Computed values

Crystal	Symmetry	Method	Remark	Result	measured
Be	P42/mnm	DFT (PBEsol)	-	theoretical density 1.881 g/cm3; average distance from each atom to its closest neighbor 2.146 Å; lattice parameter a 3.743 Å; c lattice constant 2.272 Å; shortest Be–X distance (X any atom) 2.146 Å	Be (P63/mmc): density 1.83 g/cm³ (wire)
ErCoAuB2	I-4m2	r2SCAN meta-GGA	doubtful: it includes the strain energy of another functional's geometry	ΔEf -0.3 eV/atom	-